Calculated properties

Compound; System; Method; Remark; Result
isolated slab with 4 metal-atom layers built from bulk P42/nmc ZrO2 in the (110) orientation; hkl in the 3.6 × 3.6 × 5.2 Å cell setting, 2 H2O/26 Å² adsorbed on each face; HSE06 on r²SCAN+rVV10 geometries; "not checked against measurements; sensitive to the arrangement of H"; abs(E_vac(top face) − E_vac(bottom face)) 0.01 eV
unsupported 4-cation-layer slab model of the rutile (P42/mnm) TiO2 (110) surface; (2×1) surface cell of 38 Å², 1 NH3 adsorbed per side; PBEsol on r²SCAN+rVV10 geometries; "not checked against measurements; sensitive to the arrangement of H"; abs(E_vac(top face) − E_vac(bottom face)) 0.00 eV
m-Hf0.5Zr0.5O2 (111) slab in vacuum (P21/c, 5 cation layers); alternating Hf and Zr planes, 3 HCl adsorbed per 49 Å² cell on each surface; PBEsol on r²SCAN+rVV10 geometries; "not checked against measurements; sensitive to the arrangement of H"; abs(E_vac(top face) − E_vac(bottom face)) 0.79 eV
m-HfO2 (100) slab in vacuum (P21/c, 6 cation layers); NH3 coverage of 2 per 27 Å² on each side; LDA on r²SCAN+rVV10 geometries; "not checked against measurements; sensitive to the arrangement of H"; abs(E_vac(top face) − E_vac(bottom face)) 0.02 eV
isolated slab of 8 cation layers cleaved from bulk α-Al2O3 (corundum, R-3c) along the (0001) plane; hkl in the 4.8 × 4.8 × 13.0 Å cell setting, 3 H2O/20 Å² adsorbed on each face; r²SCAN+rVV10; "not checked against measurements; sensitive to the arrangement of H"; "abs(E_vac(top face) − E_vac(bottom face)) 0.01 eV; change in ionization potential relative to the bare film (from the bulk VBM, averaged over both surfaces) -1.06 eV"